tetragonal Mg2AgZn (space group #123) by DFT-r2SCAN → mean interband ε2 from 800 to 2500 nm 41